DFT results

Ta2Co in I4/mcm; TM (remark: doubtful: the average over energy may be far from the value at the Fermi level itself, and can even change the other way); density of electronic states g(E) within roughly 0.2 eV on either side of the Fermi level 0.868 states/eV per atom